Calculated properties

Ca3AlO [Pm-3m], +1% uniaxial strain along [110], other dimensions held / MACE-MPA-0 (machine-learned potential) / min. optical phonon freq. at Γ (imag. as negative) 124.4 cm-1
MoWSe3Te [P3m1] / HSE06+D3(BJ) / theoretical minimum direct band gap 1.851 eV
Ta6C5 [C2/m] / r2SCAN+SOC / theoretical bandgap energy 0.00 eV
Sr4GeSeI2 [P2/m] / PET-OMat-S (machine-learned potential) / atomic volume 37.5 Å³/atom
KBaBi [F-43m] / HSE / theoretical bandgap energy 1.24 eV
CsRbK2I4 [P2/m] / HISS / theoretical bandgap energy 5.22 eV
CaBiSbF8 [Cm] / TM / theoretical bandgap energy 4.66 eV
Sr2MnSnO6 [I4/m], +1.2% biaxial strain in the (001) plane / r²SCAN / min. optical phonon freq. at Γ (imag. as negative) -68.21 cm-1
K2CaGeO4 [I-4] / r2SCAN+D3(BJ) / atomic volume 17.0 Å³/atom
hexagonal Pd2Ge, +2% biaxial strain in the (0001) plane / SevenNet-l3i5 (machine-learned potential) / min. optical phonon freq. at Γ (imag. as negative) 37.55 cm-1
Mn2FeZn [F-43m] / r²SCAN / theoretical bandgap energy 0.00 eV
Ga2Si2S3O3 [P1], on the lattice of Al2Si2S3O3 / r²SCAN / ε(0) 11.7